{"compound": "chlorinated α-Al2O3(0001) (5.1 terminal Cl/nm², 5.1 bridging OH/nm²)", "system": "N atom (in C4H13N2Si; bonded to 2 C and Si, and to Al of the surface) of the adsorbed product of the step O-H* + SiH(NMe2)3 → O-SiH(NMe2)2* + HNMe2, coverage 0.73 per nm²", "method": "r2SCAN on r2SCAN+rVV10 geometries", "remark": "the product may have lower forms", "ground-state QTAIM charge of N [e]": -1.63, "Bader charge on N in the core-hole state, including the charge of the hole [e]": -1.40, "increase in the adsorbate's Bader electron population with the core hole (an overestimate of the charge transfer)": 0.18}
{"compound": "a-InGaZnO4 with OH coverage of 6.9 nm⁻²", "system": "N atom (bonded to 2 C and Hf; N-C 1.45 Å, N-Hf 2.08 Å) of intact adsorbed Hf(NEtMe)4, coverage 0.43 per nm²", "method": "r2SCAN on r2SCAN+rVV10 geometries", "remark": "one small patch, and a learned potential made the glass; the surface is metastable, as it has a lower form; at best metastable, as a reacted form is lower", "ground-state QTAIM charge of N [e]": -1.28, "Bader charge on N in the core-hole state, including the charge of the hole [e]": -1.20, "increase in the adsorbate's Bader electron population with the core hole (an overestimate of the charge transfer)": 0.13}
{"compound": "bare, unpassivated (10-10) GaN", "system": "surface N atom (bonded to 3 Ga, and to F of the adsorbate; 0.1 Å below the adsorbate-free surface's top heavy atom) beside reacted SF6 (split into F3S (on N), F (on N) and 2 × F (on Ga)), coverage 1.01 per nm²", "method": "r2SCAN on r2SCAN+rVV10 geometries", "remark": "other products may be lower; less sure, as electrons probably drifted into a level that the hole pulls down", "Bader charge on N in the core-hole state, including the charge of the hole [e]": -0.68}
{"compound": "orthorhombic Hf0.5Zr0.5O2 between TiN(111) electrodes with 5.6 more O per nm²", "system": "N atom (bonded to 6 Ti at 2.05 to 2.11 Å; 3.0 Å from the defect's centre; 1.1 Å into the electrode from the electrode's outer plane that the polarization points towards) at F on N's site (1.0 Å into the electrode from the electrode's outer plane that the polarization points towards) in a stack", "method": "DFT-r2SCAN", "remark": "one small model of the interface; the oxide has a head-to-head domain wall", "ground-state QTAIM charge of N [e]": -1.95}
{"compound": "cubic gallium(III) phosphide", "system": "hydrogen–nitrogen defect pair (H_{i}–N_{P}), charge -1, atom: N with 4 Ga at 1.99 to 2.09 Å, part of the defect", "method": "DFT-r2SCAN", "N Bader charge q (ground state) [e]": -1.36}
{"compound": "clean m-HfO2(-111)", "system": "N atom (in C6H4N3; bonded to N and C) of reacted benzotriazole (split into C6H4N3 (on Hf) and H (on O)), coverage 0.76 per nm²", "method": "r2SCAN on r2SCAN+rVV10 geometries", "remark": "other products may be lower", "ground-state QTAIM charge of N [e]": -0.61, "Bader charge on N in the core-hole state, including the charge of the hole [e]": -0.73, "increase in the adsorbate's Bader electron population with the core hole (an overestimate of the charge transfer)": 0.18}
{"compound": "h-boron nitride", "system": "hydrogen–vacancy defect pair (H_{i}–V_{B}), at the measured lattice, charge -2", "method": "DFT-r2SCAN", "Bader effective charge of an individual N atom at a distance of 3.1 Å from the defect center [e]": -2.21, "Bader effective charge of an individual B atom at a distance of 3.3 Å from the defect center [e]": 2.21, "Bader effective charge of an individual N atom at a distance of 4.0 Å from the defect center [e]": -2.20, "Bader effective charge of an individual N atom at a distance of 4.1 Å from the defect center [e]": -2.20}
{"compound": "bare, unpassivated (100) TiN", "system": "N atom (in C6H18N3Zr; bonded to 2 C and Zr, and to Ti of the surface; one of 2 alike) of the adsorbed product of the step Zr(NMe2)4 → Zr(NMe2)3* + NMe2*, coverage 0.86 per nm²", "method": "r2SCAN on r2SCAN+rVV10 geometries", "remark": "the program warned about the relaxation's electronic state; the product may have lower forms; the hole is probably overscreened in this small cell", "Bader charge on N in the core-hole state, including the charge of the hole [e]": -1.23, "increase in the adsorbate's Bader electron population with the core hole (an overestimate of the charge transfer)": 0.67}
{"compound": "bare, unpassivated (10-10) AlN", "system": "N atom (in C10H24N3W; bonded to C and W) of reacted W(NtBu)2(NMe2)2 (split into C10H24N3W (on Al and N) and C2H6N (on Al)), coverage 0.59 per nm²", "method": "r2SCAN on r2SCAN+rVV10 geometries", "remark": "other products may be lower", "ground-state QTAIM charge of N [e]": -1.13, "Bader charge on N in the core-hole state, including the charge of the hole [e]": -1.06, "increase in the adsorbate's Bader electron population with the core hole (an overestimate of the charge transfer)": 0.37}
{"compound": "bare Pnma-NiSi(010) (shortest cell edge along b)", "system": "N atom (bonded to C and Ta) of intact adsorbed Ta(NtBu)(NEt2)3, coverage 0.44 per nm²", "method": "r2SCAN on r2SCAN+rVV10 geometries", "remark": "the thin slab distorts; the surface is metastable, as it has a lower form", "ground-state QTAIM charge of N [e]": -1.23}
{"compound": "an extra N atom in amorphous Ta50N32O18", "system": "in one cell, at the most stable site, with nearby atoms Ta 1.98, Ta 2.01, Ta 2.10, Ta 2.16 Å away", "method": "DFT-r2SCAN", "remark": "a most stable site has a host atom moved to another place, and a lower one may have been missed; a learned potential made the glass", "QTAIM charge on N [e]": -1.63, "approx. partial volume V_N [Å^3]": 12.4, "largest shift in a host atom's position (one nitrogen atom) [angstrom]": 2.75}
{"compound": "bare InAs(110)", "system": "N atom (in C6H18HfN3; bonded to 2 C and Hf; one of 3 alike) of the adsorbed product of the step Hf(NMe2)4 → Hf(NMe2)3* + NMe2*, coverage 0.64 per nm²", "method": "r2SCAN on r2SCAN+rVV10 geometries", "remark": "the product may have lower forms", "ground-state QTAIM charge of N [e]": -1.30, "Bader charge on N in the core-hole state, including the charge of the hole [e]": -1.20, "increase in the adsorbate's Bader electron population with the core hole (an overestimate of the charge transfer)": 0.19, "range (max − min) of N 1s shifts over like atoms in the initial-state approximation [eV]": 0.07}
{"compound": "O-covered W(110) (0.50 ML, threefold sites, 2×1)", "system": "N atom (in NH2; bonded to 2 H, and to 2 W of the surface) of the adsorbed product of the step NH3 → NH2* + H* (NH3 dissociates at a bond to H), coverage 0.88 per nm²", "method": "r2SCAN on r2SCAN+rVV10 geometries", "remark": "the product may have lower forms", "ground-state QTAIM charge of N [e]": -1.31, "Bader charge on N in the core-hole state, including the charge of the hole [e]": -1.28, "increase in the adsorbate's Bader electron population with the core hole (an overestimate of the charge transfer)": 0.51}
{"compound": "α-cristobalite SiO2(101) with 2.4 OSiMe3 and 2.4 OH per nm²", "system": "N atom (in a molecule with no bond to the surface; bonded to 2 H and C; accepting an H bond from O, donating 2 H bonds to O) of intact adsorbed (3-aminopropyl)triethoxysilane, coverage 0.61 per nm²", "method": "r2SCAN on r2SCAN+rVV10 geometries", "remark": "one of several forms of this termination", "ground-state QTAIM charge of N [e]": -1.21, "Bader charge on N in the core-hole state, including the charge of the hole [e]": -1.23, "increase in the adsorbate's Bader electron population with the core hole (an overestimate of the charge transfer)": 0.15}
{"compound": "Si0.5Ge0.5(100), with OH on each dimer's Si and H on its Ge, on alternate sides of the row", "system": "N atom (in C8H25HfN4; bonded to 2 C and Hf; one of 3 alike) of reacted Hf(NMe2)4 (turned into C8H25HfN4 (with H from the slab, on O)), coverage 0.82 per nm²", "method": "r2SCAN on r2SCAN+rVV10 geometries", "remark": "one random arrangement of the alloy; other products may be lower", "ground-state QTAIM charge of N [e]": -1.30, "Bader charge on N in the core-hole state, including the charge of the hole [e]": -1.21, "increase in the adsorbate's Bader electron population with the core hole (an overestimate of the charge transfer)": 0.13, "range (max − min) of N 1s shifts over like atoms in the initial-state approximation [eV]": 0.35}
{"compound": "pristine platinum (111) substrate", "system": "N atom (in C2H6N; bonded to 2 C, and to 2 Pt of the surface) of the adsorbed product of the step Ti(NMe2)4 → Ti(NMe2)3* + NMe2*, coverage 0.94 per nm²", "method": "r2SCAN on r2SCAN+rVV10 geometries", "remark": "the program warned about the relaxation's electronic state; the product may have lower forms", "ground-state QTAIM charge of N [e]": -0.97, "Bader charge on N in the core-hole state, including the charge of the hole [e]": -1.07, "increase in the adsorbate's Bader electron population with the core hole (an overestimate of the charge transfer)": 0.82}
{"compound": "bare cubic TaN(100), distorted", "system": "surface N atom (bonded to 4 Ta, and to Si of the adsorbate; 0.2 Å above the adsorbate-free surface's top heavy atom) beside intact adsorbed SiH(NMe2)3, coverage 0.65 per nm²", "method": "r2SCAN on r2SCAN+rVV10 geometries", "remark": "the thin slab distorts; the surface is metastable, as it has a lower form", "ground-state QTAIM charge of N [e]": -1.82, "Bader charge on N in the core-hole state, including the charge of the hole [e]": -1.52}
{"compound": "slab of orthorhombic Hf0.5Zr0.5O2 between the (001) faces of two tungsten electrodes, with a further 6.0 O atoms per square nanometre", "system": "added N atom (bonded to 4 W at 1.90 to 2.17 Å; in the electrode's outer plane that the polarization points towards) at interstitial N (in the electrode's outer plane that the polarization points towards) in a stack", "method": "DFT-r2SCAN", "remark": "one small model of the interface; the stack has a lower, rebuilt form; atoms move off their sites", "ground-state QTAIM charge of N [e]": -1.50}
{"compound": "surface-hydroxylated bixbyite-structured In2O3(111) bearing 3.4 bridge-bonded OH per nm²", "system": "N atom (in C4H12NSi; bonded to 2 C and Si, and to In of the surface) of the adsorbed product of the step O-H* + SiH2(NEt2)2 → O-SiH2(NEt2)* + HNEt2, coverage 0.56 per nm²", "method": "r2SCAN on r2SCAN+rVV10 geometries", "remark": "the product may have lower forms", "ground-state QTAIM charge of N [e]": -1.46, "Bader charge on N in the core-hole state, including the charge of the hole [e]": -1.31, "increase in the adsorbate's Bader electron population with the core hole (an overestimate of the charge transfer)": 0.23}
{"compound": "an extra N atom in amorphous Mo2C", "system": "in one cell, at the most stable site, with nearby atoms Mo 1.98, Mo 2.00, Mo 2.10, Mo 2.11, Mo 2.20 Å away", "method": "DFT-r2SCAN", "remark": "a learned potential made the glass", "QTAIM charge on N [e]": -1.41, "approx. partial volume V_N [Å^3]": 4.9, "largest shift in a host atom's position (one molybdenum atom) [angstrom]": 0.40}
{"compound": "pristine molybdenum (110) substrate", "system": "N atom (in C4H12N2Ti; bonded to 2 C and Ti) of the adsorbed product of the step Ti(NMe2)3* → Ti(NMe2)2* + NMe2* (earlier: Ti(NMe2)4 dissociates at its bond to NMe2), coverage 0.89 per nm²", "method": "r2SCAN on r2SCAN+rVV10 geometries", "remark": "the product may have lower forms; the hole is probably overscreened in this small cell", "Bader charge on N in the core-hole state, including the charge of the hole [e]": -1.20, "increase in the adsorbate's Bader electron population with the core hole (an overestimate of the charge transfer)": 0.80}
{"compound": "β-Si3N4 (0001) surface without adsorbates", "system": "surface N atom (bonded to Si, and to C of the adsorbate; 1.3 Å above the adsorbate-free surface's top heavy atom) beside reacted CF4 (split into CF2 (on N) and 2 × F (on Si)), coverage 0.67 per nm²", "method": "r2SCAN on r2SCAN+rVV10 geometries", "remark": "the surface is metastable, as it has a lower form; other products may be lower", "ground-state QTAIM charge of N [e]": -1.71, "Bader charge on N in the core-hole state, including the charge of the hole [e]": -1.34}
{"compound": "a-Ta2O5 with OH coverage of 4.7 nm⁻²", "system": "N atom (in C6H18N3Ta; bonded to 2 C and Ta; one of 3 alike) of the adsorbed product of the step O-H* + O-Ta(NMe2)4* → (O)2Ta(NMe2)3* + HNMe2 (earlier: Ta(NMe2)5 binds at O-H and loses NMe2 as HNMe2), coverage 0.79 per nm²", "method": "r2SCAN on r2SCAN+rVV10 geometries", "remark": "one small patch, and a learned potential made the glass; the surface is metastable, as it has a lower form; the product may have lower forms", "ground-state QTAIM charge of N [e]": -1.26, "Bader charge on N in the core-hole state, including the charge of the hole [e]": -1.17, "increase in the adsorbate's Bader electron population with the core hole (an overestimate of the charge transfer)": 0.16, "range (max − min) of N 1s shifts over like atoms in the initial-state approximation [eV]": 0.37}
{"compound": "titanium disilicide", "space_group": "#63", "system": "nitrogen interstitial migration, at the highest saddle for diffusion within the (010) plane, N next to 3 Si and 1 Ti", "method": "DFT-r2SCAN", "net Bader charge of nitrogen [e]": -2.23, "N Bader volume [Å^3]": 11.4}